DFT results

Compound & System & Functional & Remark & Result \\
\hline
gas-phase dissociative electron attachment e⁻ + As(OH)(OiPr)2 → As(OH)(OiPr) + OiPr⁻ & - & B2GP-PLYP-D3(BJ)//ωB97X-D3(BJ) & not checked against measurements & thermochemical threshold energy at 0 K 1.72 eV \\
V_O in low-density a-InGaZnO$_{4}$ (5.24 g/cm³) & site average & HSE06 + transition-state theory with r2SCAN prefactors & a learned potential made the glass; not checked against measurements & log10 of the lowest-barrier hop's rate per second (charge +2, the vacancy moves, at 100 °C) 3.1; log10 of the lowest-barrier hop's rate per second (charge +2, the vacancy moves, at 250 °C) 5.9 \\
a-InGaZnO (In:Ga:Zn = 5:1:6) & In atom (bonded to 5 O; 2.85 Å from the defect) at an O vacancy holding one H (charge -1; as H on metal; the missing O was bonded to 3 In and 1 Ga; nearest metals In at 2.2 Å, In at 2.6 Å, Ga at 2.7 Å, In at 2.8 Å and In at 3.3 Å) & LAK on r2SCAN geometries & such values missed their lab check, which had only other elements; a learned potential made the glass; it may ionize in a larger cell; metals trap two of the electrons, and in HSE06 such forms are almost never as stable as charge +1 & quadrupole coupling C_Q of ¹¹⁵In 146 MHz \\
cubic boron nitride & silicon–hydrogen complex (Si$_{\mathrm{B}}$–H$_{\mathrm{i}}$), charge +1, spin 1/2, about C3v symmetry, nucleus: N with 4 B at 1.53 to 1.57 Å, 3.13 Å from the atom with the most spin, mean of 3 alike & r2SCAN on HSE06 geometries & this charge is never the stable one & quadrupole coupling eQVzz/h of ¹⁴N -0.16 MHz; net spin on the atom (in its Voronoi cell) 0.010 electrons \\
m-hafnium oxide & magnesium–lithium complex (Mg$_{\mathrm{Hf}}$–Li$_{\mathrm{i}}$), in the q = -1 charge state & r2SCAN & - & Bader charge of O (one atom 3.0 Å from the defect's centre) -1.34 e; Bader charge of O (one atom 3.1 Å from the defect's centre) -1.39 e; Bader charge of Hf (one atom 3.1 Å from the defect's centre) 2.63 e; Bader charge of Hf (one atom 3.3 Å from the defect's centre) 2.63 e; Bader charge of Hf (one atom 3.5 Å from the defect's centre) 2.63 e; Bader charge of O (one atom 3.8 Å from the defect's centre) -1.36 e \\
short-circuited TiN(111)/Pca2_1-Hf$_{0.5}$Zr$_{0.5}$O$_{2}$(001)/TiN(111) heterostructure with each electrode terminated by its Ti plane & film: 8 cation layers of ordered alloy, electrodes: rock-salt TiN strained to film, model: abrupt and single-domain, P reference: cubic fluorite, top interface: 1/2 O added per outermost cation, P direction: away from top & r2SCAN+rVV10 & not checked against measurements; the film became distorted at an interface & out-of-plane electric field in the film (negative if it opposes the polarization) -2.1 MV/cm \\
F-terminated m-HfO$_{2}$($\bar{1}$11) (18.3 F nm⁻²) & reaction Hf* + 4 F* + 2 THF(g) → Hf vacancy + HfF4(THF)2(g) at a top Hf atom (originally bonded to 6 F; already out on the surface, 6.3 Å from its lattice site), 1.31 nm² cell of a rebuilt version of the surface & r2SCAN+rVV10 & not checked against measurements; the surface has many rebuilt forms, and lower ones may exist; the surface is metastable, as it has a lower form & overall reaction energy per atom removed 0.52 eV \\
an adlayer of OH on Al-terminated D023-ZrAl3(110) & 1.47 nm² cell & rev-vdW-DF2 & the surface itself rearranges & work function (16.3 per nm²) 3.11 eV; mean Bader charge per adsorbate (16.3 per nm²) -0.88 e \\